With HSE, we obtain for Si₃GeSn₂ (No. 156) (-1.5% biaxial strain in the (0001) plane) a calculated minimum direct energy gap of 0.624 eV, a strain energy E_s of 6.147 meV per atom and a half-trace of the in-plane stress tensor (compression negative) of -2.623 GPa.
With WC, we obtain for SrGaSi (P-6m2) a volume per atom of 23.4 A^3/atom.
Calculations on AlRhMo (No. 107) with r²SCAN yield a volume per atom of 14.2 A^3/atom.
Calculations on Cu2ZnCdV2O8 (C2/m) (+3% biaxial strain in the (001) plane) with HSE yield a calculated minimum direct energy gap of 2.705 eV.
Calculations on GaPdRhMg (No. 216) with GGA-PBEsol yield a lowest optical phonon frequency at Γ (imaginary shown as negative) of 153.2 cm-1.
Calculations on KTlRb₂H₄ (No. 65) (on the lattice of CsRb2KH4) with r²SCAN (remark: without LO-TO splitting) yield a highest phonon wavenumber at q = 0 (without LO–TO splitting) of 722 cm-1.
Calculations on MgScCu2Ag2 (Imm2) with PET-OMat-S (machine-learned potential) yield a transverse sound velocity v_t of the polycrystalline aggregate of 2.231 km/s and a Debye temperature from elastic constants of 289.0 K.
With r²SCAN, we obtain for Zn₂Pt (No. 164) (remark: doubtful) a mean carrier speed at the Fermi energy of 8.322 10⁵ m/s.